DFT results

At the r2SCAN+rVV10 level, trichloro(cyclopentadienyl)hafnium adsorbed on a full inhibitor layer of (dimethylamino)trimethylsilane (bound by SiMe3(NMe2) + H* → SiC3H9* + C2H7N; 2.8 per nm²) on amorphous SiO2 with 4.1 OH per nm² (1.45 nm² cell) (remark: one patch of a glass that a learned potential made; the slab has a lower form) shows a shortest distance from the molecule's Cl to an inhibitor's H of 2.91 Å, a height of the precursor's Hf above the undisturbed layer's top heavy atom of 1.9 Å and a net Bader charge of the adsorbed molecule of 0.00 e.